{"compound": "AgMo3O16P3", "space_group": "P-1", "method": "HSE06", "magnitude of the largest Mo magnetic moment within atomic spheres [Bohr magnetons]": 0.41}